DFT results

CdCu2SiTe2Se2(100) surface [C2, #5] by DFT-r2SCAN => valence band maximum below the vacuum level 4.9 eV
SnVO4 [I41md], temperature: 300 by DFT-r2SCAN (remark: without scattering by spins) => lattice thermal conductivity along the most conductive direction at 300 K (BTE, r2SCAN) 2.89 W m⁻¹ K⁻¹, κL (avg., isotopically pure, 300 K, r2SCAN-BTE) 2.85 W m⁻¹ K⁻¹, κ_lat along the a axis at 300 K from the phonon Boltzmann equation in r2SCAN 2.83 W m⁻¹ K⁻¹, κ_lat,b (300 K, BTE, r2SCAN) 2.83 W m⁻¹ K⁻¹, c-axis lattice thermal conductivity at 300 K from the Boltzmann transport equation with r2SCAN 2.89 W m⁻¹ K⁻¹
TaGdNaKO5 [P4/nmm, #129] by DFT-r2SCAN => average volume per atom 15 Å³/atom
Sc3SbTe2 [R-3m, #166] by r²SCAN+rVV10, with independent particles => thin-film extinction coefficient (k) at λ = 193 nm 2.01, index of refraction of the film at 193 nm 1.82
Hf5K4O12 [P-3m1, #164], temperature: 300, mass of: K, mass: 133.0 by Boltzmann equation in r²SCAN, with K's mass set to 133 => Tr(κph)/3 at T = 300 K from the phonon Boltzmann equation at the r2SCAN level, with one atomic species assigned a different mass 3.19 W m⁻¹ K⁻¹, maximum directional κL at 300 K from the r2SCAN phonon Boltzmann transport equation with one element's mass modified 3.69 W m⁻¹ K⁻¹, r2SCAN BTE phonon thermal conductivity κph in the direction of poorest heat conduction at 300 K, with one element assigned a different mass 2.20 W m⁻¹ K⁻¹, κ_lat anisotropy ratio (max/min) at 300 K from the r2SCAN phonon BTE with mass substitution on a single element 1.68, isotopically pure average lattice thermal conductivity at 300 K (r2SCAN, BTE, one element's mass changed) 3.21 W m⁻¹ K⁻¹, mean relative phonon linewidth at 300 K (BTE, r2SCAN, one element's mass changed) 2.79 %
Zr2Na5F13 [C2/m, #12] by r²SCAN, harmonic => maximum phonon frequency (r2SCAN) 599 cm-1, minimum r2SCAN phonon frequency at cell-doubling zone-boundary points (negative if imaginary) 26 cm-1, ratio of the frequencies just above and just below the lowest phonon gap in r2SCAN (1 for a gapless spectrum) 1, harmonic vibrational heat capacity per unit volume at 298 K calculated with r2SCAN 2.699 MJ/(m³·K)
Ta3GaN4 [Pm-3m, #221] by r²SCAN, for the best-conducting or the mean polarisation (remark: above a zero of ε1 at 3.75 eV that is too damped to count) => Epl of the lowest plasmon mode (best-conducting or average polarization) 16.60 eV
Bi4Ba3Li4 [Immm, #71] by DFT-r2SCAN => rms Fermi velocity 3.66 10⁵ m/s, intraband plasma frequency for a-axis polarisation 1.06 eV, plasma frequency for light polarized along b 1.80 eV, intraband plasma frequency for c-axis polarisation 0.47 eV
ikunolite (Bi4S3) by r²SCAN+D4, with independent particles => thin-film extinction coefficient (k) at λ = 248 nm 2.87, index of refraction of the film at 248 nm 1.12
Ag3CsTe3(211) surface [Pm-3n, #223] by DFT-r2SCAN => work function Φ 5.0 eV
Sn2AlNb5(211) surface [I4/mcm, #140] by DFT-r2SCAN => specific surface energy 2.1 J/m2
Y2SiP [Cmcm], (101) surface by DFT-r2SCAN => work function Φ 3.5 eV
Sr2MnAs2 [Ibam] by r²SCAN+rVV10 (remark: without scattering by spins) => κ_lat along the a axis at 300 K from the phonon Boltzmann equation in r2SCAN 2.53 W m⁻¹ K⁻¹, κ_lat,b (300 K, BTE, r2SCAN) 2.24 W m⁻¹ K⁻¹, c-axis lattice thermal conductivity at 300 K from the Boltzmann transport equation with r2SCAN 3.73 W m⁻¹ K⁻¹, κL (avg., isotopically pure, 300 K, r2SCAN-BTE) 2.84 W m⁻¹ K⁻¹, lattice thermal conductivity along the most conductive direction at 300 K (BTE, r2SCAN) 3.73 W m⁻¹ K⁻¹
ZnCdS2 [P-4m2, #115] by a fit to the RPA's screening (on r²SCAN's bands) => screening wavenumber 1.26 Å⁻¹
Ca3GeN3 [R-3, #148] by DFT-r2SCAN => formation enthalpy -1.0 eV per atom
MgHg2ZnTe4 [I-4], (001) surface by r²SCAN+rVV10 => specific surface energy 0.4 J/m2
Zn4CdS5 [I-4, #82], temperature: 300 by DFT-r2SCAN => c-axis lattice thermal conductivity at 300 K from the Boltzmann transport equation with r2SCAN 12.83 W m⁻¹ K⁻¹
CsSb2F7 [C2/c, #15] by HSE06, on the structure from r²SCAN, of the electrons alone, at long wavelengths => HSE06-calculated refractive-index anisotropy Δn 0.058, n (HSE06) 1.569
Na3Sr3GaP4 [P63mc], (10-10) surface by r²SCAN+rVV10 => valence band maximum below the vacuum level 2.5 eV
Tl2MoF5 [C2/c], (010) surface by r²SCAN+U => specific surface energy 0.2 J/m2
NbFeCa2O6 [P21/c, #14] by DFT-HSE06 (remark: without scattering by spins) => lattice thermal conductivity along the a axis at 300 K from the Boltzmann transport equation with HSE06 4.78 W m⁻¹ K⁻¹, κL along b at 300 K (BTE, HSE06) 4.28 W m⁻¹ K⁻¹, lattice part of the thermal conductivity parallel to c at 300 K (Boltzmann transport theory, HSE06 hybrid DFT) 4.72 W m⁻¹ K⁻¹, average isotopically pure lattice thermal conductivity at 300 K (BTE, HSE06) 4.62 W m⁻¹ K⁻¹, lattice thermal conductivity (LTC) along the highest-LTC direction, HSE06-BTE, 300 K 4.82 W m⁻¹ K⁻¹
Mg2Si2SbP3 [C2] by DFT-r2SCAN => compression modulus 69 GPa
BiAg5O4 [P21/c, #14] by a photodiode's simulation (drift-diffusion, with HSE06's gap and AMSET on r²SCAN's bands) => photodiode 3 dB bandwidth 0.17 GHz, product of 3 dB bandwidth and QE 0.17 GHz, photodiode saturation current density 11.2 A/cm², quantum efficiency η at λ = 248 nm 100 %
BaZnO2 (barium zincate) [P3121, #152] by HSE06, with r²SCAN's spin-orbit correction => calculated energy gap of the photodiode's absorbing layer 3.93 eV